Calculated properties

At the HSE06 ΔSCF on r²SCAN geometries level, an In atom (neighbours O at 2.13, 2.14, 2.15, 2.15, 2.27 and 2.51 Å; nearest metal In at 3.24 Å; 2.68 Å from the defect) at interstitial H (charge +1; as a hydroxyl; nearest metals In at 2.6 Å, In at 2.7 Å, In at 2.7 Å, In at 2.8 Å and In at 2.9 Å) in amorphous indium zinc oxide with an atomic In:Zn ratio of 1:1 (remark: not checked against measurements; a learned potential made the glass; without the cell's charged background, about 0.2 eV higher per unit of positive charge) shows a core-level In 3d binding-energy shift (relative to its element's mean in the defect-free film) of 0.50 eV.